According to r2SCAN-L, the (100) surface of RhZn8 [I4/mmm] (8.2 Å film) (remark: doubtful: it includes the strain energy of another functional's geometry) has a surface energy of 0.89 J/m2. At the r2SCAN+rVV10 level, the (001) surface of MnFe2Pt8 [C2/m] (11.8 Å film) (remark: doubtful: it includes the strain energy of another functional's geometry) shows a surface energy of 2.31 J/m2. According to GGA-PBEsol, a (010) slab of Sr2Sc2O5 (strontium scandium oxide) [C2/m] (t_film = 8.2 Å) has a surface energy of 1.02 J/m2. At the N12-SX level, a (100) slab of InGa2Al3P6 (indium gallium aluminum phosphide) [C2] (t_film = 17.6 Å) (remark: doubtful: it includes the strain energy of another functional's geometry) shows a surface energy of 0.91 J/m2. At the PET-OMAD-S (machine-learned potential) level, the (10-10) surface of TiRhAs [P-62m] (11.1 Å film) shows a surface energy of 1.95 J/m2. According to r²SCAN, a (100) slab of InSTe [Cmcm] (t_film = 7.8 Å) (remark: doubtful: it includes the strain energy of another functional's geometry) has a surface energy of 0.60 J/m2. According to r²SCAN, the (10-11) surface of Fe3Al [P63/mmc] (9.0 Å film) has a surface energy of 2.29 J/m2. At the TM level, the (001) surface of Zr4Al [I4/m] (4.2 Å film) (remark: doubtful: it includes the strain energy of another functional's geometry) shows a surface energy of 1.69 J/m2. According to MACE-MPA-0 (machine-learned potential), a (11-20) slab of intermetallic PdCu [R-3m] (t_film = 9.4 Å) has a surface energy of 1.54 J/m2. At the r²SCAN level, a (100) slab of TaB2 (tantalum boride) [I41/amd] (t_film = 9.5 Å) shows a surface energy of 2.50 J/m2. According to r2SCAN+D3(BJ), a (001) slab of CaV2O6 (calcium vanadium oxide) [C2/c] (t_film = 8.3 Å) has a surface energy of 0.74 J/m2. According to PET-OMat-S (machine-learned potential), a (010) slab of ScWO4 (scandium tungsten oxide) [Cmmm] (t_film = 3.5 Å) has a surface energy of 1.01 J/m2. According to GGA-PBEsol, a (110) slab of intermetallic ZrCu2Zn [Fm-3m] (t_film = 4.3 Å) has a surface energy of 1.76 J/m2. According to PET-OMat-S (machine-learned potential), a (100) slab of intermetallic Fe4Pd4Ni5 [I4/m] (t_film = 14.0 Å) has a surface energy of 1.92 J/m2. At the SG4 level, a (010) slab of Lu2S2Te [Immm] (t_film = 5.2 Å) (remark: doubtful: it includes the strain energy of another functional's geometry) shows a surface energy of 0.38 J/m2. According to optPBE-vdW, a (101) slab of intermetallic CoPd4Al5 [P4/mmm] (t_film = 11.6 Å) (remark: doubtful: it includes the strain energy of another functional's geometry) has a surface energy of 1.78 J/m2. At the HSE06 level, a (100) slab of Mn3B4 (manganese boride) [Immm] (t_film = 7.3 Å) (remark: doubtful: it includes the strain energy of another functional's geometry) shows a surface energy of 2.73 J/m2. According to SevenNet-0 (machine-learned potential), a (010) slab of URuB4 (uranium ruthenium boride) [Cmmm] (t_film = 4.7 Å) has a surface energy of 2.04 J/m2. At the PET-OMat-S (machine-learned potential) level, a (010) slab of Al3CoCu2Hf2Zr [Amm2] (t_film = 5.6 Å) shows a surface energy of 1.87 J/m2. According to rMS-RPBEl, the (010) surface of In4Bi [C2/m] (4.7 Å film) (remark: doubtful: it includes the strain energy of another functional's geometry) has a surface energy of 0.32 J/m2. At the LDA level, a (010) slab of Ga2SSeTe [Cm] (t_film = 5.8 Å) (remark: doubtful: it includes the strain energy of another functional's geometry) shows a surface energy of 0.57 J/m2. At the HSE06 level, a (001) slab of KScTi2O6 (potassium scandium titanium oxide) [C2/c] (t_film = 8.8 Å) shows a surface energy of 0.79 J/m2. At the r²SCAN level, a (110) slab of intermetallic CaLa2Ni2 [Cmmm] (t_film = 12.1 Å) shows a surface energy of 0.88 J/m2. According to BEEF-vdW, a (001) slab of intermetallic Nb6WMo5 [Immm] (t_film = 13.6 Å) (remark: doubtful: it includes the strain energy of another functional's geometry) has a surface energy of 2.68 J/m2.